Simulation summary

Q: What does LAK on r²SCAN geometries give for fluorine-doped α-Ga₂O₃ (R-3c), 4.17% O-site substitution, 2.6×10²¹ cm⁻³ (neutral dopants in a periodic supercell, undoped r2SCAN lattice parameters, without SOC) (remark: the same calculation in HSE06 missed its lab check)?
A: The computed change in the gap between the host-like VBM and CBM on doping is -0.130 eV.

Q: What does LAK on r²SCAN geometries give for C-doped GaP (F-43m, 6.25% of P sites substituted, 1.5×10²¹ cm⁻³) (neutral dopants in a periodic supercell, undoped r2SCAN lattice parameters, without SOC) (remark: the same calculation in HSE06 missed its lab check)?
A: The computed change in the gap between the host-like VBM and CBM on doping is 0.004 eV.

Q: What does LAK on r²SCAN geometries give for W_Ti-doped cubic SrTiO₃ (Pm-3m) at 6.25% Ti-site occupancy (1.0×10^21 cm^-3) (neutral dopants in a periodic supercell, undoped r2SCAN lattice parameters, without SOC) (remark: the same calculation in HSE06 missed its lab check)?
A: The computed change in the gap between the host-like VBM and CBM on doping is 0.069 eV.

Task: estimate the DFT-r2SCAN result for AlSb (F-43m) with Mg on 1.56% of the Al sites (2.7×10²⁰ cm⁻³) (periodic array of neutral dopants, at the undoped r2SCAN+rVV10 lattice, no spin-orbit coupling) (remark: the same calculation in HSE06 missed its lab check).
Answer: computed change in the gap between the host-like VBM and CBM on doping -0.022 eV